DD-PBE0 on HSE06 geometries run on 4H-SiC in P63mc, Sc(Si)-Cl(C) associate, 4H polytype, charge +1, spin 1/2, on the quasi-cubic site of C and the quasi-cubic site of Si, about Cs symmetry, nucleus: C with 4 Si at 1.87 to 1.89 Å, 4.37 Å from the atom with the most spin, mean of 2 alike finished: isotropic ¹³C hyperfine coupling constant = 36.6 MHz, b(¹³C) (where A∥ = a + 2b) = 1.20 MHz, ∫(ρ↑ − ρ↓) dV over the atom's Voronoi cell = 0.016 electrons
HSE06 run on C in Fd-3m, C(i)-Al(C) associate, charge -2, spin 1/2, about Cs symmetry, nucleus: C with 4 C at 1.44 to 1.58 Å, 2.22 Å from the atom with the most spin, mean of 2 alike finished: isotropic ¹³C hyperfine coupling constant = 69.0 MHz, b(¹³C) (where A∥ = a + 2b) = 5.30 MHz, ∫(ρ↑ − ρ↓) dV over the atom's Voronoi cell = 0.040 electrons, PAW-sphere s spin population of the atom = 0.010 electrons, atomic p spin population ρ_p (PAW sphere) = 0.024 electrons